{"compound": "silicon-I", "system": "F–Au defect pair (F_i–Au_Si), charge 0, spin 1, about Cs symmetry, nucleus: Si with 4 Si at 2.34 to 2.36 Å, 3.73 Å from the atom with the most spin, mean of 2 alike", "method": "HSE06", "remark": "the ground state is unsure", "spin density integrated over the atom's Voronoi cell [electrons]": 0.040, "PAW-sphere s spin population of the atom [electrons]": 0.004, "spin-up minus spin-down p occupation in the atom's PAW sphere [electrons]": 0.014, "d contribution to the site's PAW-sphere spin magnetisation [electrons]": 0.001}